Simulation summary

A Ga atom (bonded to 4 O; 3.66 Å from the defect) at an O vacancy (charge 0; the missing O was bonded to 1 Ga and 2 Zn; nearest metals Zn at 1.8 Å, Zn at 2.4 Å, Ga at 3.5 Å, Zn at 3.6 Å and Zn at 3.6 Å) in amorphous InGaZnO4 was studied in HSE06 on r²SCAN geometries (remark: such values missed their lab check; a learned potential made the glass; it may ionize in a larger cell; includes a lasting rearrangement of the glass), where its quadrupole coupling C_Q of ⁷¹Ga equals -7.8 MHz.